DFT results

Crystal; Symmetry; Case; Theory; Remark; Specific surface energy [J/m2]
K16LiV8Mn7H48; R3m; (0001) slab; r2SCAN+rVV10; -; 0.58
MoMnC; Pmn21; (012) slab; r2SCAN; -; 2.28
InRhF6; R-3; (2-1-13) slab; r2SCAN; -; 0.97
MoMnIr6; P-6m2; (0001) slab; r2SCAN+rVV10; -; 3.05
Fe2RuGe7; I4/mmm; (112) slab; r2SCAN; -; 1.05
SnNbO3F; Cc; (101) slab; r2SCAN; -; 0.57
MnV4Te4; Cm; (20-1) slab; r2SCAN+rVV10; -; 0.47
Mn3CoSi4; R3; (02-21) surface; r2SCAN; -; 1.93
Mo3Al2C; P4132; (211) slab; r2SCAN; -; 2.29
Lu2Ta3ReRu8OsSn5; P1; (010) slab; r2SCAN; -; 2.16
Sr4Ru2TeO12; C2/m; (31-1) slab; r2SCAN; -; 0.89
Ac3BiS3; R3c; (10-10) slab; r2SCAN+rVV10; may be polar; 0.81